DFT results

## hydroxylated α-cristobalite SiO2(101) (4.9 single silanols/nm²), reaction O-[C3H9Si]* + MoCl5 → O-MoCl4* + [C3H9Si]Cl at a full inhibitor layer of (dimethylamino)trimethylsilane (bound by SiMe3(NMe2) + H* → SiC3H9* + C2H7N; 2.5 per nm²), 10 Pa gas pressure, 1.63 nm² cell
transition-state theory on HSE06-D3(BJ)//r²SCAN+rVV10 results
remark: not checked against measurements; a higher saddle may lie on the way; with estimated vibrations
common logarithm of the net per-site reaction rate in s⁻¹ at 250 °C, competition from other reactions ignored: -27.2
common logarithm of the net per-site reaction rate in s⁻¹ at 400 °C, competition from other reactions ignored: -21.6
common logarithm of the net per-site reaction rate in s⁻¹ at 550 °C, competition from other reactions ignored: -18.0

## a-HfO2 with a surface OH coverage of 6.7 per nm², reaction O-H* + HfCl4 → O-HfCl3* + HCl at a full inhibitor layer of phenylphosphonic acid (bound by PhPO3H2 + OH* → PC6H5O3* + H* + H2O; 3.3 per nm²), 10 Pa gas pressure, 1.19 nm² cell
transition-state theory on optB88-vdW//r²SCAN+rVV10 results
remark: not checked against measurements; an unconfirmed saddle; one patch of a glass that a learned potential made; with estimated vibrations
common logarithm of the net per-site reaction rate in s⁻¹ at 150 °C, competition from other reactions ignored: -0.4
common logarithm of the net per-site reaction rate in s⁻¹ at 250 °C, competition from other reactions ignored: -0.6
common logarithm of the net per-site reaction rate in s⁻¹ at 350 °C, competition from other reactions ignored: -0.8

## Ru(0001) slab carrying a complete H adlayer in the fcc hollows, reaction RuCp2 → C10H9Ru* + H* (by C-H scission; RuCp2 = bis(cyclopentadienyl)ruthenium), 10 Pa gas pressure, 1.01 nm² cell
transition-state theory on rev-vdW-DF2//r²SCAN+rVV10 results
remark: this method missed its lab check on sticking probabilities; another reaction may be faster; assumes that the H is carried off
common logarithm of the net per-site reaction rate in s⁻¹ at 150 °C, competition from other reactions ignored: -10.1
common logarithm of the net per-site reaction rate in s⁻¹ at 250 °C, competition from other reactions ignored: -8.1
common logarithm of the net per-site reaction rate in s⁻¹ at 350 °C, competition from other reactions ignored: -6.7
common logarithm of the net per-site reaction rate in s⁻¹ at 450 °C, competition from other reactions ignored: -5.7

## clean (110) surface of tungsten, reaction Hf(MeCp)2Me2 → C14H19Hf* + H* (by C-H scission; Hf(MeCp)2Me2 = dimethylbis(methylcyclopentadienyl)hafnium) at a full inhibitor layer of bis(dimethylamino)dimethylsilane (bound by SiMe2(NMe2)2 → SiC4H12N* + C2H6N*; 1.3 per nm²), less one molecule per cell,, 10 Pa gas pressure, 1.48 nm² cell
transition-state theory on optB88-vdW//r²SCAN+rVV10 results
remark: not checked against measurements; a higher saddle may lie on the way; with estimated vibrations
common logarithm of the net per-site reaction rate in s⁻¹ at 150 °C, competition from other reactions ignored: 4.1
common logarithm of the net per-site reaction rate in s⁻¹ at 250 °C, competition from other reactions ignored: 4.1
common logarithm of the net per-site reaction rate in s⁻¹ at 350 °C, competition from other reactions ignored: 4.0

## clean (111) surface of copper, reaction Ru(tmm)(CO)3 → Ru(CO)3* + tmm* (Ru(tmm)(CO)3 = tricarbonyl(trimethylenemethane)ruthenium) at a full inhibitor layer of octylphosphonic acid (bound by OctPO3H2 → PC8H18O3* + ½ H2; 5.4 per nm²), 10 Pa gas pressure, 1.48 nm² cell
transition-state theory on optB88-vdW//r²SCAN+rVV10 results
remark: not checked against measurements; a structure isn't fully relaxed; a surface atom is drawn up, over an unknown barrier; from a constrained structure, not a true saddle; its electronic state is in doubt; the final products' energy is unknown; the inhibitors move aside, over an unknown barrier; with estimated vibrations
common logarithm of the net per-site reaction rate in s⁻¹ at 150 °C, competition from other reactions ignored: -47.6
common logarithm of the net per-site reaction rate in s⁻¹ at 250 °C, competition from other reactions ignored: -38.6
common logarithm of the net per-site reaction rate in s⁻¹ at 350 °C, competition from other reactions ignored: -32.4

## bare TiN(100) slab, reaction [C5H7O2]* + Ru(cymene)(chd) → [C5H7O2]Ru(cymene)* + chd (Ru(cymene)(chd) = (1,3-cyclohexadiene)(p-cymene)ruthenium) at a full inhibitor layer of acetylacetone (enol) (bound by Hacac → C5H7O2* + ½ H2; 3.4 per nm²), 10 Pa gas pressure, 1.78 nm² cell
transition-state theory on rev-vdW-DF2//r²SCAN+rVV10 results
remark: not checked against measurements; from a constrained structure, not a true saddle; its electronic state is in doubt; the final products' energy is unknown; with estimated vibrations
common logarithm of the net per-site reaction rate in s⁻¹ at 150 °C, competition from other reactions ignored: -62.0
common logarithm of the net per-site reaction rate in s⁻¹ at 250 °C, competition from other reactions ignored: -50.7
common logarithm of the net per-site reaction rate in s⁻¹ at 350 °C, competition from other reactions ignored: -42.9